First-principles data

When a (112̄0)-oriented surface of Co₂RhMo (P3m1) (4.0 Å slab) is calculated with DFT-LDA, the net spin moment is 0.95 μB per atom.
We ran r2SCAN meta-GGA on the Fe_Mn defect in tetragonal perovskite MnKF₃ (I4/mcm) (on 1 of 8 sublattice sites) and found that its a is 5.857 angstrom, its lattice parameter c is 8.387 angstrom, its mean dopant-site bond length (CN = 6) is 2.063 angstrom and its per-atom volume change ΔV/V0 is -0.619 %.